Crystal & Space group & System & Theory & Calculated electronic band gap [eV] \\
\hline
BaNi$_2$Al & P2/m & - & r²SCAN & 0.00 \\
LiCuMnSe$_2$ & P3m1 & - & HSE06 & 2.21 \\
Cs$_2$AuI & Fm$\bar{3}$m & start: r²SCAN & GW (G₀W₀@r2SCAN) & 4.92 \\
Pb3(AsO4)2 & C2/c & - & r2SCANh & 4.65 \\
LiBe$_3$BO$_5$ & P2$_1$ & - & HSE06 & 9.63 \\
RuNb$_2$O$_7$ & C2/c & - & r2SCAN+rVV10 & 0.39 \\
LiMg$_3$BiTe$_2$ & Pmn2$_1$ & - & HSE06 & 1.57 \\
GdGaO$_2$ & Pmc2$_1$ & - & r²SCAN & 0.00 \\
GaRuNbO$_6$ & P4$_2$nm & - & r²SCAN & 0.71 \\
Mn6As2Te3 & Cmme & - & HSE06 & 1.66 \\
Li$_3$Mg(CO$_3$)(PO$_4$) & P$\bar{1}$ & - & HSE06 & 7.35 \\
Mg$_3$SbP & C2/m & - & HSE06+D3 & 1.50 \\
Ba$_4$BiFe$_5$O$_{13}$ & P6$_3$mc & - & r²SCAN & 1.26 \\
Sc(AsF$_6$)F$_2$ & P2$_1$/c & - & r2SCAN+rVV10 & 5.90 \\
ZnScO$_2$ & P$\bar{4}$m2 & - & r²SCAN & 0.00 \\
Mn$_2$Fe$_2$Co & R3m & - & r²SCAN & 0.00 \\